crystal, symmetry, system, theory, work function [eV]
ScCoSi(101) surface, Pnma, -, DFT (r2SCAN), 3.35
ScCuSi(20-21) surface, P-62m, -, DFT (r2SCAN), 4.05
Ta4GaB(332) surface, P4/nbm, -, DFT (r2SCAN), 4.40
Zr7In3N2(010) surface, Cmmm, -, DFT (r2SCAN), 3.91
Mg4NiRh, P6222, "(11-22) surface, no spin", r2SCAN+rVV10, 3.85
Ho2Rh3Si5, Ibam, (021) surface, DFT (r2SCAN), 4.29
Nd3Ni2Ga3(010) surface, Cmcm, spin-unpolarized, DFT (r2SCAN), 2.68
cobalt triantimonide skutterudite(100) surface, -, spin-unpolarized, DFT (r2SCAN), 4.68
YCo3B2, P6/mmm, "(11-21) surface, no spin", RPBE, 3.80
Lu2FeAl3(02-21) surface, R-3m, -, DFT (r2SCAN), 3.69
BaCd11, I41/amd, (210) surface, DFT (r2SCAN), 3.72
Nd2Nb3Si4, Pnma, (011) surface, DFT (r2SCAN), 3.28